Computed values

- Rb$_{3}$GdF$_{6}$ (rubidium gadolinium fluoride) (C2/m): r2SCAN effective mass of conduction electrons along a direction inclined 9° to the reciprocal lattice vector a* 0.53 m0, electron m* (∥ b) 0.55 m0, electron effective mass along a direction 9° from [001] 0.59 m0
- YCrSnO$_{6}$ (yttrium chromium tin oxide) (Cc): r2SCAN+U electron m* (∥ b) 1.1 m0, conduction-band effective mass at 25° from [101] 1.6 m0, conduction-band effective mass at 8° from [10$\bar{1}$] 4.2 m0